DFT results

* first intermediate in the aqueous cleavage of the Si-C bond of Si(OH)F2-CH2SiH3 (a cluster model of SiC or SiCO) by two HF, 3 further explicit waters, etchant at 1 mol/L, its parts already together, associative path; at this point: adduct: B3LYP-D4/C-PCM length of the Si–C bond to the leaving group 1.851 Å
* second transition state in the aqueous cleavage of the Si-C bond of SiF3-CH2SiH3 (a cluster model of SiC or SiCO) by water (helped by NH3), 3 further explicit waters, etchant at 1 mol/L, associative path; at this point: Si-O forms, Si-C breaks and H transfer: B3LYP-D4/C-PCM length of the Si–C bond to the leaving group 2.236 Å, unsigned wavenumber of the imaginary mode 1431 cm-1, Si···O distance for the bond being formed 1.855 Å, ∠(forming bond, bond to LG) 77 degrees
* aqueous SiF3-CF3, before any attack on the bond shown by the dash: B3LYP-D4/C-PCM length of the Si–C bond to the leaving group 1.914 Å
* intermediate in the aqueous cleavage of the Si-C bond of Si(OSiH3)(OH)2-CH3 (a cluster model of a low-k organosilicate) by water (helped by NH3), 3 further explicit waters, etchant at 1 mol/L, associative path; at this point: adduct: B3LYP-D4/C-PCM length of the Si–C bond to the leaving group 1.883 Å
* second intermediate in the aqueous cleavage of the Si-C bond of SiF3-CH2Cl (a cluster model of a low-k film, as made or after a plasma) by HF2⁻, 3 further explicit waters, etchant at 1 mol/L, associative path; at this point: adduct: B3LYP-D4/C-PCM length of the Si–C bond to the leaving group 1.940 Å
* intermediate in the aqueous cleavage of the Si-C bond of SiH-CH2 at a corner of the cage Si4(CH2)6, whose other corners bear H (a cluster model of SiC) by HF, 3 further explicit waters, etchant at 1 mol/L, direct path with no adduct; at this point: with the bond whole: B3LYP-D4/C-PCM length of the Si–C bond to the leaving group 1.975 Å
* the transition state of the gas-phase reaction Hf(CH3O)(MeCp)2(CH3) + cyclo[CH2SiH2CH2SiH2] → Hf(CH2SiH2CH2SiH2(cyclo[CHCHCHCHC(CH3)]))(CH3O)(MeCp)(CH3), singlet path; second reactant: a molecular model of a carbosilane ring of two Si; surface modeled: a low-k organosilicate: ωB97X-D3(BJ) (remark: another of the model's groups binds in the highest saddle, which may lie too low) incipient Si–C bond distance 2.36 Å, Mayer bond order (MBO) of the Si–C bond being formed 0.44
* first transition state in the aqueous cleavage of the Si-C bond of Si(OH)3-CH2F (a cluster model of a low-k film, as made or after a plasma) by acid hydrolysis with H3O⁺, 3 further explicit waters, etchant at 1 mol/L, associative path; at this point: Si-O forms: B3LYP-D4/C-PCM length of the Si–C bond to the leaving group 1.883 Å, unsigned wavenumber of the imaginary mode 97 cm-1, Si···O distance for the bond being formed 2.405 Å, ∠(forming bond, bond to LG) 76 degrees
* first transition state in the aqueous oxidation of the Si-C bond of Si(OH)F2-CH2SiH3 (a cluster model of SiC or SiCO) by HO2⁻, 3 further explicit waters, etchant at 1 mol/L, multistep oxidation; at this point: Si-O forms: B3LYP-D4/C-PCM length of the Si–C bond to the leaving group 1.842 Å, unsigned wavenumber of the imaginary mode 67 cm-1, Si···O distance for the bond being formed 2.565 Å, ∠(forming bond, bond to LG) 80 degrees
* intermediate in the aqueous cleavage of the Si-C bond of Si(OH)F2-CH3 (a cluster model of a low-k organosilicate) by OH⁻ with N(CH3)4⁺, 3 further explicit waters, etchant at 1 mol/L, its parts already together, associative path; at this point: adduct: B3LYP-D4/C-PCM length of the Si–C bond to the leaving group 1.872 Å
* transition state for the gas-phase protolysis reaction SiClF2CH3 + HF → SiClF3 + CH4, S = 0 pathway: ωB97X-D3(BJ) breaking Si–C bond length 2.05 Å, Mayer bond order for the Si-C bond being cleaved 0.75, breaking H–F bond length 1.21 Å, Mayer bond order for the H-F bond being cleaved 0.36, incipient Si–F bond distance 1.87 Å, Mayer bond order (MBO) of the Si–F bond being formed 0.63